crystal & symmetry & theory & result & expt. \\
\hline
BaCoPtO$_{4}$ & R3, rhombohedral & r2SCAN+U & density 7.48 g/cm³; energy above competing phases 92 meV/atom & - \\
CoGaSe3 & Pmc21 & r2SCAN+rVV10 & density 5.70 g/cm³; energy above competing phases 42 meV/atom; cohesive energy 3.71 eV/atom & - \\
YMnScGaO$_{6}$ & P31m, trigonal & r2SCAN meta-GGA & density 5.09 g/cm³; energy above competing phases 31 meV/atom; cohesive energy 6.12 eV/atom & - \\
NiAlBO4 & Pnma & r2SCAN+U & density 4.43 g/cm³; energy above competing phases -3 meV/atom & - \\
Ba$_{2}$Zn$_{3}$Se$_{5}$ & Cm, monoclinic & r2SCAN meta-GGA & density 5.19 g/cm³; energy above competing phases 100 meV/atom; cohesive energy 3.48 eV/atom & - \\
Tm$_{2}$S$_{3}$ & P-62m, hexagonal & r2SCAN meta-GGA & density 4.96 g/cm³; energy above competing phases 168 meV/atom & Tm2S3 (Ho2S3 type, P21/m): density = 6.27 g/cm³ \\
Co$_{3}$Ga & P6$_{3}$/mmc, hexagonal & r2SCAN meta-GGA & density 8.99 g/cm³; energy above competing phases 82 meV/atom; cohesive energy 4.27 eV/atom; states at Fermi level 1.18 per eV per atom & - \\
Y$_{2}$MgO$_{4}$ & P2$_{1}$/c, monoclinic & r2SCAN meta-GGA & density 4.84 g/cm³; cohesive energy 6.56 eV/atom & - \\
Na$_{2}$V$_{2}$(PO$_{4}$)(SO$_{4}$)F$_{3}$ & F222, orthorhombic & r2SCAN+U & density 3.02 g/cm³; energy above competing phases 6 meV/atom & - \\
RuIrTaSe6 & P-31c & r2SCAN+rVV10 & density 8.82 g/cm³; energy above competing phases 232 meV/atom; cohesive energy 4.77 eV/atom; states at Fermi level 0.42 per eV per atom & - \\
LaBiPdS$_{5}$ & P2$_{1}$/c, monoclinic & r2SCAN+rVV10 & density 5.81 g/cm³; energy above competing phases 77 meV/atom; cohesive energy 4.33 eV/atom & - \\
Cu12Fe17RuO40 & C2/m & r2SCAN meta-GGA & density 5.56 g/cm³; energy above competing phases 48 meV/atom; cohesive energy 4.81 eV/atom; states at Fermi level 0.18 per eV per atom & - \\